Calculated properties

Task: estimate the LDA result for an SnS-type monolayer of SnSiS2 (Si and S above, Sn and S below) (in a form with the polar displacement turned along the zigzag axis, on the polar form's lattice) (remark: not checked against measurements; the gap closes away from the polar form, so it's sensitive to the k-mesh).
Answer: relative energy (polar phase set to zero) 305.91 meV per 4-atom cell

Task: estimate the PBEsol result for the SnS-type monolayer Sn2SeTe with Sn and Se in the upper half and Sn and Te in the lower half (diagonal-polar structure, own optimized cell) (remark: not checked against measurements).
Answer: relative energy (polar phase set to zero) 2.63 meV per 4-atom cell

Task: estimate the LDA result for ML GeS (structure type: SnS) (at +2% strain along the armchair axis with the other axis held, in a form that is relaxed from a start with the two planes slid opposite ways, and the metals close together between the chalcogens, on the polar form's lattice) (remark: not checked against measurements).
Answer: relative energy (polar phase set to zero) 88.69 meV per 4-atom cell

Task: estimate the r2SCAN result for a Janus monolayer of SnS-type PbGeS2 with the GeS half above and the PbS half below (without the polar distortion, lattice held at that of the polar form) (remark: not checked against measurements).
Answer: relative energy (polar phase set to zero) 344.02 meV per 4-atom cell

Task: estimate the r2SCAN+rVV10 result for single-layer SnS with the SnS structure (at +2% strain along the armchair axis with the other axis held, in a form that is relaxed from a start with the two planes slid opposite ways, and the metals close together between the chalcogens, on the polar form's lattice) (remark: not checked against measurements).
Answer: relative energy (polar phase set to zero) 343.63 meV per 4-atom cell

Q: What does r2SCAN give for an SnS-type monolayer of PbSnSeTe (Sn and Se above, Pb and Te below) (in a form that is relaxed from a start with the two planes slid opposite ways, and the metals close together between the chalcogens, on the polar form's lattice) (remark: not checked against measurements)?
A: The relative energy (polar phase set to zero) is 259.44 meV per 4-atom cell.

Task: estimate the r2SCAN+rVV10 result for an SnS-type monolayer of PbSnSe2 (Sn and Se above, Pb and Se below) (second-lowest form kept from a search in a 2×2 cell, on the polar form's lattice, space group Cmm2) (remark: not checked against measurements; only roughly relaxed, and may have returned to the polar or another known form).
Answer: relative energy (polar phase set to zero) 9.00 meV per 4-atom cell, magnitude of the dipole potential step across it 0.64 V and thickness measured from the bottom atomic plane to the top atomic plane 2.83 Å